PBEsol on HSE06 geometries gives Tc$_{Ge}$ in tetragonal germanium oxide (charge 0, spin 3/2, about D2h symmetry, nucleus: Ge with 6 O at 1.86 to 1.92 Å, 2.92 Å from the atom with the most spin, mean of 2 alike) a ⁷³Ge NQCC (eQV_zz/h) of -18.9 MHz and a site spin magnetisation (Voronoi-cell integration) of 0.014 electrons.